Calculated properties

According to r2SCAN, triclinic ZnGa$_{2}$Al$_{3}$ (space group P$\bar{1}$, No. 2) has a shortest Zn–Al bond length of 2.72 Å and a shortest Ga–Al bond length of 2.80 Å.
According to r2SCAN, tetragonal Mg$_{2}$Cu$_{2}$In (space group P4/mbm, No. 127) has a closest Cu–Cu contact distance of 2.52 Å, a shortest Mg–Cu bond length of 2.70 Å and a shortest Cu–In bond length of 2.75 Å.